1. Hf₂ZrNiPd₃As₄ (Pm, no. 6): r2SCAN G-modulus 58.3 GPa, Young modulus 153 GPa, Poisson's ratio σ 0.32, theoretical density 9.67 g/cm³, K 137 GPa, universal elastic anisotropy index 0.21
2. Cs2Cu3FeF12 (C2/m): r²SCAN+U mean atomic volume 15 Å³/atom
3. Ag(AsF₆)F (Pnma, no. 62): r²SCAN shifted to the HSE06 gap calculated absorption onset energy minus bandgap 0.07 eV, photon energy at which the direct absorption coefficient reaches 10 μm⁻¹ 3.03 eV, absorption coefficient at 589 nm from direct transitions 0.00 per μm, ideal solar cell efficiency η (thickness L = 0.5 μm, direct absorption) 4.1 %
4. Sr₂Au₃ intermetallic (R3̄m, no. 166): r2SCAN spectral reflectance R(λ) at 450 nm 35 %, spectral reflectance R(λ) at 550 nm 46 %, spectral reflectance R(λ) at 633 nm 71 %, spectral reflectance R(λ) at 650 nm 72 %
5. BaAlSbSe₄ (P2₁/m, no. 11): r²SCAN+rVV10 energy above the hull (EAH) 97 meV atom⁻¹, cohesive energy 3.93 eV/atom, theoretical density 4.84 g/cm³, formation enthalpy with spin-orbit coupling -1.130 eV/atom
6. SrAg2SnSe2S2 (C2): r²SCAN + SOC spin splitting ΔE_VB 0.00 meV, spin-splitting parameter α of the valence band 0.05 eV Å, spin-splitting energy ΔE (CB) 0.00 meV
7. bismuth arsenide BiAs₃ (R3̄m, no. 166): r²SCAN+rVV10 bulk modulus K 41 GPa
8. lanthanum palladium silicide LaPd₂Si₃ (I4/mmm, no. 139): r2SCAN mean atomic volume 18 Å³/atom
9. cesium gold bromide CsAuBr₆ (P1̄, no. 2): r²SCAN+rVV10 G-modulus 5.0 GPa, Young modulus 13.2 GPa, Poisson's ratio σ 0.33, theoretical density 4.98 g/cm³, K 11.5 GPa, universal elastic anisotropy index 7.3
10. Ca₂La₄As₃N₂ (I4/mmm, no. 139): r²SCAN+rVV10 maximum ρλ over the transport axes 906 ×10⁻¹⁶ Ω m²
11. Na2PdP2O7 (C2/c): r2SCAN energy offset between the first and second valence bands 0.07 eV
12. GdY₂Mg₃Pd₂Ag (Amm2, no. 38): r2SCAN Fermi-level DOS projected onto Gd 5d orbitals (per eV per Gd atom) 1.22, Fermi-level DOS projected onto Gd 4f orbitals (per eV per Gd atom) 0.059, Fermi-level DOS projected onto Y 4d orbitals (per eV per Y atom) 1.23, Fermi-level DOS projected onto Pd 4d orbitals (per eV per Pd atom) 0.12, Fermi-level DOS projected onto Ag 4d orbitals (per eV per Ag atom) 0.043